pseudomorphic Ag film on Nb(100) | GGA-PBEsol (remark: the same calculation in r2SCAN+rVV10 missed its lab check on wetting) | energy cost per film atom of growing monolayer 1 from strain-free bulk metal (negative when wetting is favoured) -0.44 eV | energy change per atom on transferring metal from its unstrained bulk to monolayer 2 -0.14 eV | energy change per atom on transferring metal from its unstrained bulk to monolayer 3 0.07 eV | change in surface free energy from the first ML at 0 K, with the metal chemical potential set to the bulk metal -0.66 J m-2 | −E_ads per atom for the first monolayer, relative to free atoms (positive = bound) 3.53 eV | ΔE_bury per atom (first ML beneath one substrate layer) 1.87 eV
pseudomorphic Zn on Fe(100) | rev-vdW-DF2 (remark: the same calculation in r2SCAN+rVV10 missed its lab check on wetting) | energy cost per film atom of growing monolayer 1 from strain-free bulk metal (negative when wetting is favoured) -0.82 eV | energy change per atom on transferring metal from its unstrained bulk to monolayer 2 0.03 eV | energy change per atom on transferring metal from its unstrained bulk to monolayer 3 0.06 eV | change in surface free energy from the first ML at 0 K, with the metal chemical potential set to the bulk metal -1.66 J m-2 | −E_ads per atom for the first monolayer, relative to free atoms (positive = bound) 1.92 eV
pseudomorphic Pd on TiN(111), with a full layer of O in the places of the next N | rev-vdW-DF2 (remark: the same calculation in r2SCAN+rVV10 missed its lab check on wetting; an idealized termination) | energy cost per film atom of growing monolayer 1 from strain-free bulk metal (negative when wetting is favoured) 1.38 eV | energy change per atom on transferring metal from its unstrained bulk to monolayer 2 0.02 eV | energy change per atom on transferring metal from its unstrained bulk to monolayer 3 0.05 eV | change in surface free energy from the first ML at 0 K, with the metal chemical potential set to the bulk metal 2.86 J m-2 | −E_ads per atom for the first monolayer, relative to free atoms (positive = bound) 2.65 eV
pseudomorphic Fe film on Pd(100) | rev-vdW-DF2 (remark: the same calculation in r2SCAN+rVV10 missed its lab check on wetting) | energy cost per film atom of growing monolayer 1 from strain-free bulk metal (negative when wetting is favoured) 0.34 eV | energy change per atom on transferring metal from its unstrained bulk to monolayer 2 0.06 eV | energy change per atom on transferring metal from its unstrained bulk to monolayer 3 -0.01 eV | change in surface free energy from the first ML at 0 K, with the metal chemical potential set to the bulk metal 0.71 J m-2 | −E_ads per atom for the first monolayer, relative to free atoms (positive = bound) 4.69 eV | ΔE_bury per atom (first ML beneath one substrate layer) -0.79 eV
Os grown pseudomorphically on TiN(111), with O filling all sites of the next N layer | GGA-PBEsol (remark: the same calculation in r2SCAN+rVV10 missed its lab check on wetting; an idealized termination) | energy cost per film atom of growing monolayer 1 from strain-free bulk metal (negative when wetting is favoured) 3.69 eV | energy change per atom on transferring metal from its unstrained bulk to monolayer 2 -0.45 eV | energy change per atom on transferring metal from its unstrained bulk to monolayer 3 0.35 eV | change in surface free energy from the first ML at 0 K, with the metal chemical potential set to the bulk metal 7.65 J m-2 | −E_ads per atom for the first monolayer, relative to free atoms (positive = bound) 5.77 eV
pseudomorphic Ni film on Rh(111) | RPBE (remark: the same calculation in r2SCAN+rVV10 missed its lab check on wetting) | energy cost per film atom of growing monolayer 1 from strain-free bulk metal (negative when wetting is favoured) 0.11 eV | energy change per atom on transferring metal from its unstrained bulk to monolayer 2 0.09 eV | energy change per atom on transferring metal from its unstrained bulk to monolayer 3 0.15 eV | change in surface free energy from the first ML at 0 K, with the metal chemical potential set to the bulk metal 0.27 J m-2 | −E_ads per atom for the first monolayer, relative to free atoms (positive = bound) 4.03 eV | ΔE_bury per atom (first ML beneath one substrate layer) -0.05 eV
pseudomorphic Rh film on Mo(110) | r²SCAN+rVV10 (remark: this method missed its lab check on wetting) | energy cost per film atom of growing monolayer 1 from strain-free bulk metal (negative when wetting is favoured) -0.60 eV | energy change per atom on transferring metal from its unstrained bulk to monolayer 2 0.44 eV | energy change per atom on transferring metal from its unstrained bulk to monolayer 3 0.22 eV | change in surface free energy from the first ML at 0 K, with the metal chemical potential set to the bulk metal -1.37 J m-2 | −E_ads per atom for the first monolayer, relative to free atoms (positive = bound) 6.38 eV | ΔE_bury per atom (first ML beneath one substrate layer) 0.68 eV
pseudomorphic Pd film on Ag(111) | GGA-PBEsol (remark: the same calculation in r2SCAN+rVV10 missed its lab check on wetting) | energy cost per film atom of growing monolayer 1 from strain-free bulk metal (negative when wetting is favoured) 0.20 eV | energy change per atom on transferring metal from its unstrained bulk to monolayer 2 0.18 eV | energy change per atom on transferring metal from its unstrained bulk to monolayer 3 0.04 eV | change in surface free energy from the first ML at 0 K, with the metal chemical potential set to the bulk metal 0.45 J m-2 | −E_ads per atom for the first monolayer, relative to free atoms (positive = bound) 4.25 eV | ΔE_bury per atom (first ML beneath one substrate layer) -0.31 eV
pseudomorphic Re film on Pt(111) | GGA-PBEsol (remark: the same calculation in r2SCAN+rVV10 missed its lab check on wetting) | energy cost per film atom of growing monolayer 1 from strain-free bulk metal (negative when wetting is favoured) 0.55 eV | energy change per atom on transferring metal from its unstrained bulk to monolayer 2 -0.38 eV | energy change per atom on transferring metal from its unstrained bulk to monolayer 3 0.08 eV | change in surface free energy from the first ML at 0 K, with the metal chemical potential set to the bulk metal 1.32 J m-2 | −E_ads per atom for the first monolayer, relative to free atoms (positive = bound) 8.24 eV | ΔE_bury per atom (first ML beneath one substrate layer) -0.90 eV
pseudomorphic Os film on Ni(100) | r²SCAN+rVV10 (remark: this method missed its lab check on wetting) | energy cost per film atom of growing monolayer 1 from strain-free bulk metal (negative when wetting is favoured) 1.00 eV | energy change per atom on transferring metal from its unstrained bulk to monolayer 2 1.28 eV | energy change per atom on transferring metal from its unstrained bulk to monolayer 3 0.88 eV | change in surface free energy from the first ML at 0 K, with the metal chemical potential set to the bulk metal 2.67 J m-2 | −E_ads per atom for the first monolayer, relative to free atoms (positive = bound) 7.56 eV
pseudomorphic Pd on Rh(111) | r²SCAN+rVV10 (remark: this method missed its lab check on wetting; the slab's magnetism may be an artefact; this method wrongly makes the bulk metal magnetic) | energy cost per film atom of growing monolayer 1 from strain-free bulk metal (negative when wetting is favoured) -0.24 eV | energy change per atom on transferring metal from its unstrained bulk to monolayer 2 0.02 eV | energy change per atom on transferring metal from its unstrained bulk to monolayer 3 0.04 eV | change in surface free energy from the first ML at 0 K, with the metal chemical potential set to the bulk metal -0.62 J m-2
pseudomorphic Pd film on Au(111) | RPBE (remark: the same calculation in r2SCAN+rVV10 missed its lab check on wetting; this method wrongly makes the bulk metal magnetic) | energy cost per film atom of growing monolayer 1 from strain-free bulk metal (negative when wetting is favoured) 0.22 eV | energy change per atom on transferring metal from its unstrained bulk to monolayer 2 0.11 eV | energy change per atom on transferring metal from its unstrained bulk to monolayer 3 0.03 eV | change in surface free energy from the first ML at 0 K, with the metal chemical potential set to the bulk metal 0.46 J m-2